Task: estimate the derived from AMSET without the carriers' screening of phonons (r2SCAN's bands fitted to HSE06's, with spin-orbit coupling), and from the phonons' Boltzmann equation (r2SCAN) result for Cu2ZnTiTe4 (P31) (temperature: 300).
Answer: maximum p-type thermoelectric figure of merit at 900 K (κ$_{L}$ scaled from 300 K) 0.7

Q: What does derived from AMSET without the carriers' screening of phonons (r2SCAN's bands fitted to HSE06's, with spin-orbit coupling), and from the phonons' Boltzmann equation (r2SCAN) give for In3S2 (C2/m) (temperature: 300)?
A: The maximum p-type thermoelectric figure of merit at 900 K (κ$_{L}$ scaled from 300 K) is 0.84.

Q: What does derived from AMSET without the carriers' screening of phonons (r2SCAN's bands fitted to HSE06's, with spin-orbit coupling), and from the phonons' Boltzmann equation (r2SCAN) give for Li3HTe (Pm-3m) (temperature: 900, bands: hse06, carriers: holes, doping: 19)?
A: The maximum p-type thermoelectric figure of merit at 900 K (κ$_{L}$ scaled from 300 K) is 0.93.

Q: What does derived from AMSET without the carriers' screening of phonons (r2SCAN's bands fitted to HSE06's, with spin-orbit coupling), and from the phonons' Boltzmann equation (r2SCAN) give for SiC4 (Pn-3m) (temperature: 300)?
A: The maximum p-type thermoelectric figure of merit at 900 K (κ$_{L}$ scaled from 300 K) is 0.37.

Task: estimate the derived from AMSET without the carriers' screening of phonons (r2SCAN's bands fitted to HSE06's, with spin-orbit coupling), and from the phonons' Boltzmann equation (r2SCAN) result for half-Heusler YPtSb (temperature: 300).
Answer: maximum p-type thermoelectric figure of merit at 900 K (κ$_{L}$ scaled from 300 K) 1.83

Task: estimate the derived from AMSET without the carriers' screening of phonons (r2SCAN's bands fitted to HSE06's, with spin-orbit coupling), and from the phonons' Boltzmann equation (r2SCAN) result for half-Heusler ZrPtPb (temperature: 300).
Answer: maximum p-type thermoelectric figure of merit at 900 K (κ$_{L}$ scaled from 300 K) 0.95

Task: estimate the derived from AMSET without the carriers' screening of phonons (r2SCAN's bands fitted to HSE06's, with spin-orbit coupling), and from the phonons' Boltzmann equation (r2SCAN+rVV10) result for ZrIBr (Pnnm) (temperature: 300).
Answer: maximum p-type thermoelectric figure of merit at 900 K (κ$_{L}$ scaled from 300 K) 1.14

Task: estimate the derived from AMSET without the carriers' screening of phonons (r2SCAN's bands fitted to HSE06's, with spin-orbit coupling), and from the phonons' Boltzmann equation (r2SCAN) result for Li2Ti2CoIrSi2 (I-42d) (temperature: 900, bands: hse06, carriers: holes, doping: 19).
Answer: maximum p-type thermoelectric figure of merit at 900 K (κ$_{L}$ scaled from 300 K) 0.8

Task: estimate the derived from AMSET without the carriers' screening of phonons (r2SCAN's bands fitted to HSE06's, with spin-orbit coupling), and from the phonons' Boltzmann equation (r2SCAN) result for Li$_{2}$HfTiIr$_{2}$GeSi (R3m, no. 160) (temperature: 300).
Answer: maximum p-type thermoelectric figure of merit at 900 K (κ$_{L}$ scaled from 300 K) 1.04

Q: What does derived from AMSET without the carriers' screening of phonons (r2SCAN's bands fitted to HSE06's, with spin-orbit coupling), and from the phonons' Boltzmann equation (r2SCAN) give for LiTiRhSi (F$\bar{4}$3m, no. 216) (temperature: 900, bands: hse06, carriers: holes, doping: 19)?
A: The maximum p-type thermoelectric figure of merit at 900 K (κ$_{L}$ scaled from 300 K) is 1.07.

Q: What does derived from AMSET without the carriers' screening of phonons (r2SCAN's bands fitted to HSE06's, with spin-orbit coupling), and from the phonons' Boltzmann equation (r2SCAN) give for CsGaP2 (P21) (temperature: 300)?
A: The maximum p-type thermoelectric figure of merit at 900 K (κ$_{L}$ scaled from 300 K) is 1.42.

Task: estimate the derived from AMSET without the carriers' screening of phonons (r2SCAN's bands fitted to HSE06's, with spin-orbit coupling), and from the phonons' Boltzmann equation (r2SCAN) result for Cu$_{2}$SiO$_{3}$ (Cmc2$_{1}$, no. 36).
Answer: maximum p-type thermoelectric figure of merit at 900 K (κ$_{L}$ scaled from 300 K) 0.32